Q: What does DFT-r2SCAN give for O4Sc2Sr in #15?
A: The Sc–O nearest-neighbor distance is 2.01 Å and the Sr–O nearest-neighbor distance is 2.45 Å.

Task: estimate the r²SCAN+U result for F8MnNa2Ti in #65.
Answer: Ti–F nearest-neighbor distance 1.86 Å, Mn–F nearest-neighbor distance 1.94 Å and Na–F nearest-neighbor distance 2.21 Å

Q: What does DFT-r2SCAN give for LaAm5N6 in C2/m?
A: The Am–N nearest-neighbor distance is 2.41 Å and the La–N nearest-neighbor distance is 2.62 Å.

Q: What does DFT-r2SCAN give for Ag7F12V in #148?
A: The V–F nearest-neighbor distance is 1.81 Å and the Ag–F nearest-neighbor distance is 2.20 Å.

Q: What does DFT-r2SCAN give for Ca2Rh4Sb3Sn in #115?
A: The Rh–Sb nearest-neighbor distance is 2.56 Å, the Rh–Sn nearest-neighbor distance is 2.63 Å and the Ca–Sb nearest-neighbor distance is 3.35 Å.

Q: What does r²SCAN+U give for Li2O7Si2W in #2?
A: The Si–O nearest-neighbor distance is 1.60 Å, the Li–O nearest-neighbor distance is 1.95 Å and the W–O nearest-neighbor distance is 1.98 Å.

Task: estimate the DFT-r2SCAN result for CdCsF5Rb2 in #71.
Answer: Cd–F nearest-neighbor distance 2.20 Å, Rb–F nearest-neighbor distance 2.74 Å and Cs–F nearest-neighbor distance 3.24 Å

Q: What does DFT-r2SCAN give for Ga4Ir3Y2Zn in #115?
A: The Ir–Ga nearest-neighbor distance is 2.49 Å, the Zn–Ga nearest-neighbor distance is 2.51 Å and the Y–Ir nearest-neighbor distance is 3.06 Å.

Q: What does r²SCAN+rVV10 give for C14H8Cl5O3PS in #2?
A: The C–H nearest-neighbor distance is 1.08 Å, the smallest carbon–carbon separation d_min is 1.38 Å, the C–O nearest-neighbor distance is 1.39 Å, the P–O nearest-neighbor distance is 1.58 Å, the C–Cl nearest-neighbor distance is 1.73 Å and the P–S nearest-neighbor distance is 1.91 Å.

Task: estimate the DFT-r2SCAN result for PdSe in #131.
Answer: Pd–Se nearest-neighbor distance 2.45 Å

Q: What does r²SCAN+rVV10 give for C5H3AgBrNO3S in #15?
A: The C–H nearest-neighbor distance is 1.08 Å, the C–N nearest-neighbor distance is 1.34 Å, the smallest carbon–carbon separation d_min is 1.38 Å, the O–S nearest-neighbor distance is 1.46 Å, the C–Br nearest-neighbor distance is 1.90 Å and the Ag–N nearest-neighbor distance is 2.24 Å.

Q: What does r²SCAN+rVV10 give for C12H12F8I2N2 in #14?
A: The C–H nearest-neighbor distance is 1.09 Å, the C–N nearest-neighbor distance is 1.15 Å, the C–F nearest-neighbor distance is 1.35 Å and the C–I nearest-neighbor distance is 2.16 Å.